Simulation summary

PBE predicts that substitutional barium on the potassium site (BaK) in KNiPS₄ (#136) (substituted fraction x = 1/4) has a total magnetization of the cell of 1 μB and a highest spin magnetic moment among all atomic sites of 0.284 μB.

PBEsol predicts that the neutral silicon vacancy (VSi) (site 1 of 2) in HfZrSi₂O₈ (#119) (36 atoms/cell) has a total magnetization of the cell of 4 μB and a highest spin magnetic moment among all atomic sites of 0.709 μB.

PBE gives Li substituting for Mg in CaMg2S3O12 (P63/m) (1 in 4) a total magnetization of the cell of 0.999 μB and a highest spin magnetic moment among all atomic sites of 0.055 μB.

r2SCAN predicts that a neutral Mn vacancy in MnRh2O4 (Fd-3m) (28-atom cell) (remark: doubtful) has a total magnetization of the cell of 6.901 μB.

PBEsol gives the neutral fluorine vacancy (VF) in Cs₂LiGaF₆ (#164) (30 atoms/cell) a total magnetization of the cell of 1 μB and a highest spin magnetic moment among all atomic sites of 0.112 μB.

PBEsol gives substitutional gallium on the zinc site (GaZn) (site 1 of 2) in 4H-ZnS (substituted fraction x = 1/16) (remark: doubtful: the moment doesn't fit the electron count, so bands are partly filled on this k-mesh) a total magnetization of the cell of 0.669 μB and a highest spin magnetic moment among all atomic sites of 0.188 μB.

SCAN predicts that substitutional nitrogen on the carbon site (NC) (site 3 of 5) in Ti₂Si₃C₅ (#160) (with 6.67% nitrogen) has a total magnetization of the cell of 1 μB and a highest spin magnetic moment among all atomic sites of 0.153 μB.

PBEsol gives substitutional tellurium on the bromine site (TeBr) in a sheet of NiBr₂ (substituted fraction x = 1/24) a total magnetization of the cell of 22.99 μB and a highest spin magnetic moment among all atomic sites of 1.357 μB.